Computed values

tetragonal Al3PAs2 (space group No. 119), (100) surface, film 6.0 angstroms in thickness by PBEsol+D3(BJ) => CBM depth below vacuum 5.01 eV
SnPb3O4 (space group I4mm), sheet, 3 layers by PBE0@PBE (remark: doubtful) => CBM depth below vacuum 1.60 eV
In2GaPAs2 (space group Cm), (010) surface, 4.2 Å film by RPBE => CBM depth below vacuum 3.42 eV
tetragonal In2AlSb3 (space group No. 119), (100) surface, film 6.8 angstroms in thickness by r²SCAN => CBM depth below vacuum 4.54 eV
orthorhombic MgZnO2 (space group No. 31), (100) surface, film 9.8 angstroms in thickness by PW91 => CBM depth below vacuum 3.42 eV
hexagonal LiBaBi (space group No. 187), (11-20) surface, film 9.7 angstroms in thickness by PBE => CBM depth below vacuum 2.57 eV
hexagonal SnSSe (space group No. 186), 2D form, 4 layers thick by HSE06@PBE (remark: doubtful) => CBM depth below vacuum 5.80 eV
hexagonal InS (space group No. 187), 2D form, 1-layer-thick film by LDA => CBM depth below vacuum 4.89 eV
W2MoS5Se (space group Cm), sheet, 2 layers by PBE (remark: doubtful) => CBM depth below vacuum 4.24 eV
GeCrTe3, 2D form by SCAN => CBM depth below vacuum 4.59 eV
cubic BN (space group No. 216), (110) surface, film 15.3 angstroms in thickness by LDA => CBM depth below vacuum 4.50 eV; vs experiment: BN (cubic, F-43m): electron affinity = -0.3 eV
tetragonal Sr2MgWO6, (100) surface, film 11.1 angstroms in thickness by PBE => CBM depth below vacuum 3.54 eV
orthorhombic GaAl4As5 (space group No. 44), (100) surface, film 4.1 angstroms in thickness by HSE06@PBE => CBM depth below vacuum 3.42 eV
wurtzite SiGe (space group No. 186), (10-10) surface, hydrogen-terminated film, 10.2 Å thick by PBE => CBM depth below vacuum 3.59 eV
3R-MoS2 (space group No. 160), 2D form, 2 layers thick by r2SCAN+rVV10 (remark: doubtful) => CBM depth below vacuum 4.37 eV; vs experiment: MoS2 (P63/mmc): electron affinity = 4 eV
monoclinic Ge4S2SeTe (space group No. 8), (010) surface, film 7.9 angstroms in thickness by PBEsol => CBM depth below vacuum 4.11 eV
KBiS2, (11-20)-oriented film, approx. thickness 10 Å, Ag instead of the outermost K by PBEsol => CBM depth below vacuum 4.60 eV
zinc-blende AlN, (110) surface, film 4.6 angstroms in thickness by HSE06@PBE => CBM depth below vacuum 3.23 eV; vs experiment: AlN (P63mc): electron affinity = 1.9 eV
rhombohedral SnSi3 (space group No. 160), (11-20) surface, hydrogen-terminated film, 8.1 Å thick by PBE => CBM depth below vacuum 3.50 eV
Sb4Se3Te3, substitutional sulfur on the tellurium site (S(Te)) (site 3 of 3) in a sheet, substituted fraction x = 1/6 by PBEsol (remark: doubtful) => CBM depth below vacuum 4.69 eV
alpha-cristobalite SiO2 (space group No. 92), (001) surface, film 15.8 angstroms in thickness by HSE06@PBE => CBM depth below vacuum 3.76 eV; vs experiment: SiO2 (phase not stated): electron affinity = 0.9 eV
rhombohedral PbSnI6 (space group No. 146), 2D form, 1-layer-thick film by r2SCAN+rVV10 => CBM depth below vacuum 5.44 eV
rhombohedral CdZnTe2 (space group No. 160), (11-20) surface, film 8.9 angstroms in thickness by PBE0@PBE => CBM depth below vacuum 2.98 eV
tetragonal In2GaP3 (space group No. 119), (100) surface, film 8.1 angstroms in thickness by PBEsol+D3(BJ) => CBM depth below vacuum 3.94 eV